First-principles data

a regular C-C bond with added 2 F near the interface of SiO2 on the polar faces of 4H-SiC (model 4) (1.1 Å into the 4H-SiC from interface 1, the Si face, (0001), of 4H-SiC against SiO2) was studied in r2SCAN (remark: one site in one model; shallow levels aren't counted; the passivant doesn't stay bonded at the defect; the defect moves or rebonds away from this site), where its stable charge state q at EF = EV (4H-SiC) equals 0.00 e and its thermodynamically stable charge state with the Fermi level at the 4H-SiC CBM equals -2 e.